Computed values

silicon monophosphide (P42/m) (carriers: holes) was studied in PBEsol, with the gap widened to HSE06's, where its electronic permittivity with the gap widened to HSE06's equals 7.3 and its static permittivity with the gap widened to HSE06's equals 8.2.
Within PBEsol, with the gap widened to HSE06's, TlYTe2 (R-3m) (carriers: electrons) is found to have an electronic permittivity with the gap widened to HSE06's of 9.1 and a static permittivity with the gap widened to HSE06's of 22.5.
Within PBEsol, with the gap widened to HSE06's, TlNdS2 (R-3m) (carriers: electrons) (remark: 4f levels left out) is found to have an electronic permittivity with the gap widened to HSE06's of 6.6 and a static permittivity with the gap widened to HSE06's of 26.8.
Within PBEsol, with the gap widened to HSE06's, WMoSe2S2 (P-6m2) (carriers: electrons) is found to have an electronic permittivity with the gap widened to HSE06's of 11.2 and a static permittivity with the gap widened to HSE06's of 11.5.